DFT results

Cu2Te2S (space group C2/m, no. 12)
functional: DFT (LDA)
average volume per atom: 21.5 Å^3/atom